First-principles data

r2SCAN with semicore states run on amorphous In-Ga-Zn oxide (In:Ga:Zn = 2:2:1), O atom (bonded to 2 In and 1 Ga at 1.79 to 2.07 Å), defect-free, quenched sample 1 (remark: such values missed their lab check; a learned potential made the glass) finished: quadrupole coupling C_Q of ¹⁷O = 5.43 MHz
r²SCAN run on amorphous multicomponent oxide with In, Ga and Zn cations in a mole ratio of 10:1:1, O atom (bonded to 3 In and 1 Ga at 2.00 to 2.39 Å), defect-free, quenched sample 1 (remark: such values missed their lab check; a learned potential made the glass) finished: quadrupole coupling C_Q of ¹⁷O = -1.54 MHz, field-gradient asymmetry η = 0.47
LAK on r2SCAN geometries run on InGaZnO4 with an amorphous structure, O atom (bonded to 3 Zn; to 4 Zn without the defect; 1.79 Å from the defect) at an O vacancy (charge +2; the missing O was bonded to 1 Ga and 2 Zn; nearest metals Zn at 1.9 Å, Ga at 2.1 Å, Zn at 2.6 Å, Zn at 2.8 Å and Zn at 3.3 Å) (remark: such values missed their lab check; a learned potential made the glass) finished: quadrupole coupling C_Q of ¹⁷O = 3.43 MHz
HSE06 on r2SCAN geometries run on amorphous multicomponent oxide with In, Ga and Zn cations in a mole ratio of 2:1:1, O atom (bonded to 3 In at 2.04 to 2.09 Å), defect-free, quenched sample 3 (remark: such values missed their lab check; a learned potential made the glass) finished: quadrupole coupling C_Q of ¹⁷O = 6.29 MHz
LAK on r2SCAN geometries run on amorphous multicomponent oxide with In, Ga and Zn cations in a mole ratio of 1:1:2, O atom (bonded to 1 In, 1 Ga and 1 Zn; 3.29 Å from the defect) at an O vacancy (charge 0; the missing O was bonded to 2 Ga and 1 Zn; nearest metals Ga at 1.5 Å, Ga at 1.8 Å, Ga at 3.2 Å, Zn at 3.3 Å and Zn at 3.4 Å) (remark: such values missed their lab check; a learned potential made the glass; includes a lasting rearrangement of the glass) finished: quadrupole coupling C_Q of ¹⁷O = 4.70 MHz
HSE06 on r2SCAN geometries run on amorphous multicomponent oxide with In, Ga and Zn cations in a mole ratio of 3:1:2, O atom (bonded to 3 In and 1 Zn; 2.76 Å from the defect) at an O vacancy (charge 0; the missing O was bonded to 1 In and 3 Zn; nearest metals In at 1.7 Å, Zn at 2.0 Å, Zn at 2.3 Å, Zn at 2.5 Å and Zn at 3.4 Å) (remark: such values missed their lab check; a learned potential made the glass; it may ionize in a larger cell) finished: quadrupole coupling C_Q of ¹⁷O = -3.31 MHz
r²SCAN run on amorphous multicomponent oxide with In, Ga and Zn cations in a mole ratio of 5:1:3, O atom (bonded to 3 In; 3.55 Å from the defect) at an O vacancy (charge 0; the missing O was bonded to 3 In and 1 Zn; nearest metals In at 1.7 Å, In at 1.9 Å, Zn at 2.2 Å, In at 2.7 Å and In at 3.5 Å) (remark: such values missed their lab check; a learned potential made the glass) finished: quadrupole coupling C_Q of ¹⁷O = 4.20 MHz, field-gradient asymmetry η = 0.47
LAK on r2SCAN geometries run on amorphous multicomponent oxide with In, Ga and Zn cations in a mole ratio of 5:1:6, O atom (bonded to 1 In and 3 Zn; 3.26 Å from the defect) at an O vacancy (charge +2; the missing O was bonded to 1 In and 3 Zn; nearest metals Zn at 2.0 Å, In at 2.3 Å, Zn at 2.4 Å, Zn at 2.5 Å and In at 3.6 Å) (remark: such values missed their lab check; a learned potential made the glass) finished: quadrupole coupling C_Q of ¹⁷O = 2.37 MHz
HSE06 on r2SCAN geometries run on amorphous multicomponent oxide with In, Ga and Zn cations in a mole ratio of 1:3:2, O atom (bonded to 1 Ga and 2 Zn at 1.80 to 1.94 Å) (the higher in coupling of 2 such), defect-free, quenched sample 4 (remark: such values missed their lab check; a learned potential made the glass) finished: quadrupole coupling C_Q of ¹⁷O = 5.66 MHz
HSE06 on r2SCAN geometries run on amorphous In-Ga-Zn oxide (In:Ga:Zn = 4:2:3), O atom (bonded to 2 Ga and 1 Zn; to 2 Ga and 2 Zn without the defect; 2.44 Å from the defect) at an O vacancy holding one H (charge -1; as H on metal; the missing O was bonded to 1 In, 1 Ga and 2 Zn; nearest metals Zn at 1.6 Å, In at 2.0 Å, In at 2.2 Å, Zn at 2.3 Å and Ga at 3.0 Å) (remark: such values missed their lab check; a learned potential made the glass; it may ionize in a larger cell; metals trap two of the electrons, and in HSE06 such forms are almost never as stable as charge +1) finished: quadrupole coupling C_Q of ¹⁷O = 4.94 MHz
LAK on r2SCAN geometries run on amorphous In-Ga-O with In:Ga = 1:1, O atom (bonded to 2 In and 2 Ga; 3.72 Å from the defect) at interstitial H (charge -1; as a hydroxyl; nearest metals Ga at 2.3 Å, In at 2.5 Å, In at 2.7 Å, In at 2.7 Å and In at 2.9 Å) (remark: such values missed their lab check; a learned potential made the glass; metals trap two of the electrons, and in HSE06 such forms are almost never as stable as charge +1) finished: quadrupole coupling C_Q of ¹⁷O = 2.19 MHz
LAK on r2SCAN geometries run on amorphous In-Ga-O with In:Ga = 1:5, O atom (bonded to 2 In and 1 Ga; 3.50 Å from the defect) at an O vacancy (charge 0; the missing O was bonded to 1 In and 3 Ga; nearest metals Ga at 1.3 Å, In at 2.2 Å, Ga at 2.4 Å, Ga at 3.0 Å and In at 3.5 Å) (remark: such values missed their lab check; a learned potential made the glass) finished: quadrupole coupling C_Q of ¹⁷O = 4.09 MHz
HSE06 on r2SCAN geometries run on amorphous In-Zn-O with In:Zn = 1:3, O atom (bonded to 1 In and 3 Zn; 2.84 Å from the defect) at interstitial H (charge +1; as a hydroxyl; nearest metals Zn at 2.4 Å, Zn at 2.4 Å, Zn at 2.4 Å, In at 2.5 Å and In at 2.7 Å) (remark: such values missed their lab check; a learned potential made the glass) finished: quadrupole coupling C_Q of ¹⁷O = 2.04 MHz
HSE06 on r2SCAN geometries run on amorphous In-Ga-O with In:Ga = 3:1, O atom (bonded to 4 In at 2.17 to 2.25 Å), defect-free, quenched sample 4 (remark: such values missed their lab check; a learned potential made the glass) finished: quadrupole coupling C_Q of ¹⁷O = 2.26 MHz
HSE06 on r2SCAN geometries run on amorphous multicomponent oxide with In, Ga and Zn cations in a mole ratio of 2:1:2, O atom (bonded to 1 In, 1 Ga and 1 Zn; 3.52 Å from the defect) at an O vacancy (charge +2; the missing O was bonded to 3 In; nearest metals In at 2.2 Å, In at 2.9 Å, In at 3.0 Å, Zn at 3.1 Å and Ga at 3.6 Å) (remark: such values missed their lab check; a learned potential made the glass) finished: quadrupole coupling C_Q of ¹⁷O = 4.22 MHz
HSE06 on r2SCAN geometries run on amorphous In-Ga-Zn oxide (In:Ga:Zn = 3:1:1), O atom (bonded to 4 In; 3.15 Å from the defect) at interstitial H (charge +1; as a hydroxyl; nearest metals In at 2.5 Å, Ga at 2.6 Å, In at 2.7 Å, In at 2.7 Å and In at 2.8 Å) (remark: such values missed their lab check; a learned potential made the glass) finished: quadrupole coupling C_Q of ¹⁷O = 2.49 MHz